Simulation summary

r2SCAN run on LaMg9Pt2 in I41/amd, No. 141 finished: enthalpy of formation = -0.4 eV/atom
r2SCAN run on La3Ni7Al2 in R-3m, No. 166 finished: volume-normalised absorption cross-section of a small spherical particle in water over 400–700 nm = 15 μm²/μm³, volume-normalised absorption cross-section of a small spherical particle in water over 700–1350 nm = 4.1 μm²/μm³
r2SCAN+rVV10 run on Tl4PoO in P21/m, No. 11 finished: enthalpy of formation = -0.4 eV/atom
r2SCAN+rVV10 shifted to the HSE06 gap run on Cs2Ag2US4 in C2/m, No. 12 finished: calculated E_onset − E_g = 0.27 eV, direct absorption edge (α = 10 μm⁻¹) = 3.10 eV, direct absorption coefficient at 589 nm = 0.00 per μm, ideal solar conversion efficiency of a 0.5 micron thick PV cell without phonon-assisted absorption = 11.5 %